DFT results

crystal, system, functional, remark, result
"F-substituted In2O3 (Ia-3, 1.04% of O atoms replaced, dopant density 4.8×10²⁰ cm⁻³)", "periodic arrangement of neutral dopant atoms, cell size and shape as in the undoped r2SCAN bulk", DFT (r2SCAN), the same calculation in HSE06 missed its lab check, "Δm*_opt/m*_opt due to SOC (rigid-band undoped host, same electron count) 0.0 %"
bulk BAs (F-43m) in which Ge substitutes for 6.25% of the B (N_Ge = 2.3×10²¹ cm⁻³), "periodic arrangement of neutral dopant atoms, cell size and shape as in the undoped r2SCAN bulk", DFT (r2SCAN), the same calculation in HSE06 missed its lab check, "Δm*_opt/m*_opt due to SOC (rigid-band undoped host, same electron count) 0.0 %"
GaAlAs2 (P-4m2) with Si on 6.25% of the As sites (1.4×10²¹ cm⁻³), "ordered alloy, periodic array of neutral dopants, at the undoped r2SCAN lattice", DFT (r2SCAN), the same calculation in HSE06 missed its lab check, "effect of spin-orbit interaction on the optical effective mass m*_opt (pure host, rigid bands, equal hole count) 19 %"